formula	space group	case	functional	remark	result	expt.
CoPd7	I4/mmm	(114) surface, ending in CoPd7 over CoPd7	r2SCAN	-	local magnetic moment of the topmost Pd atoms 0.31 Bohr magnetons; local magnetic moment of the topmost Co atoms 2.39 Bohr magnetons	-
NiSc7Br12(31-42) surface	#148	Sc-terminated, with NiSc5Br12 beneath, from the bulk band edges	r2SCAN+rVV10	-	electron affinity (EA) 3.43 eV	-
xenotime YPO4	I41/amd	(110) surface, ending in 2 O over YP	r2SCAN	-	surface energy σ 1.06 J/m²	-
Rb2Bi2(SeO3)3F2	#8	antisite fluorine on the oxygen sublattice (F_O), 2a (0.94, 0, 0.42)	r2SCAN with HSE06 band edges	further charges may be stable	emission linewidth at 300 K for hole capture by the 0 charge state 0.68 eV	-
Sr2MgGe2O7	P-421m	(001) surface, ending in 2 Sr over 2 O, from the bulk band edges	r2SCAN	-	ionisation energy 3.82 eV	-
Ba4InIr3O12(20-1) surface	#12	terminated by half a plane of In, with Ba beneath	r2SCAN	-	E_vac − E_F 3.70 eV	-
BaMgAsF	#129	lanthanum dopant on a barium site (La_Ba)	r2SCAN with HSE06 band edges	further charges may be stable	number of unpaired electrons per defect of charge +1 0.00; number of unpaired electrons per defect of charge 0 1	-
Cu2GaCrO4	P-3m1	(10-10) surface, ending in CuO2 over GaCr	r2SCAN+U	-	local magnetic moment of the topmost Cr atoms 2.37 Bohr magnetons	-
half-Heusler YPdBi	-	tin dopant on a bismuth site (Sn_Bi)	HSE06	-	(0/-) acceptor level above the valence band 0.00 eV; (0/-) acceptor level below the conduction band 0.30 eV	-
4H-AlN	#186	silicon dopant on an aluminum site (Si_Al), 2a position (0, 0, 0), optimal growth conditions for forming this defect	r2SCAN with HSE06 band edges	further charges may be stable	E_form (E_F at midgap) -0.52 eV	-
Sc6P3Se2S	#12	neutral sulfur vacancy (V_S), in the sulfur-rich limit	r2SCAN	-	formation energy before geometry optimization 4.71 eV; total moment difference (final − initial) 0.0 Bohr magnetons	-
Bi2(SeO3)2(SeO4)	#15	interstitial hydrogen (H_i)	HSE06	-	(+/-) transition level above the valence band 2.55 eV; (+/-) transition level below the conduction band 2.44 eV	-
copper selenophosphate	I-42m, no. 121	substitutional Tm on the Cu site, Wyckoff 2a (0, 0, 0), at the chemical potential limit that most favors the defect	r2SCAN with HSE06 band edges	further charges may be stable	formation energy (charge +2, Fermi level at VBM) 1.77 eV; formation energy (charge +1, Fermi level at VBM) 2.33 eV; formation energy (charge 0, Fermi level at VBM) 2.79 eV	-
Yb-123 (Ba2YbCu3O7)	-	(001) facet, Cu-terminated, with 2 O beneath and, on the other side, Ba-terminated, with O beneath	r2SCAN	-	average surface energy of the two slab faces 0.75 J/m²; mean direction-averaged surface stress (tensile positive) 1.7 N/m	-
4H-SiC	-	sulfur–carbon complex (S_C–C_Si)	HSE06	C_Si–S_C can rearrange into a lower defect	E_bind (> 0 is attractive) for C_Si (q = 0) + S_C (q = +1) ⇌ (C_Si-S_C) (q = +1) 1.90 eV; E_bind (> 0 is attractive) for C_Si (q = 0) + S_C (q = 0) ⇌ (C_Si-S_C) (q = 0) 2.32 eV	-
Cu2ZnO4	Fd-3m	(311) surface, ending in 2 O (out of 3 O) over O, from the bulk band edges	HSE06	-	ionisation energy 6.66 eV	-
TiFeIrAl	#216	germanium dopant on an aluminum site (Ge_Al), at the defect's most favorable μ limit	r2SCAN with HSE06 band edges	-	E_form (E_F at midgap) 0.84 eV	-
BaAu2(SO4)4(10-1) surface	#12	terminated by 2 O, with 2 O and S2O2 beneath, from the bulk band edges	HSE06	-	ionisation energy 9.32 eV	-
antiperovskite Sc3SnC	-	single palladium impurity atom	r2SCAN	it replaces Sn; with a chemical potential of -2.75 eV for the replaced atom	solution enthalpy referenced to the pure solute element -2.06 eV	-
NdCoGe3	I4mm	(001) surface, ending in Co over 2 Ge	r2SCAN	-	E_vac − E_F 4.37 eV	-
Au2O3	#43	-	r2SCAN	-	formation energy relative to the convex hull 0.0 meV per atom; cohesive energy of the solid 3.22 eV/atom; crystal density 11.08 g/cm³; formation energy E_f calculated with spin–orbit coupling (SOC) -0.175 eV/atom	density = 11.33 g/cm³, formation enthalpy = -3 kcal/mol, or -0.026 eV/atom
cubic perovskite KMnF3(110) surface	#221	terminated by half a plane of F, with KMnF beneath, from the bulk band edges	HSE06	-	electron affinity (EA) 1.64 eV	-
YScIr2	P4/mmm	(100) surface, ending in half a plane of Ir over YSc	r2SCAN	-	E_vac − E_F 3.79 eV	-
PdPt2(101) surface	#139	Pt-terminated, with Pt beneath	r2SCAN	-	E_vac − E_F 5.26 eV	-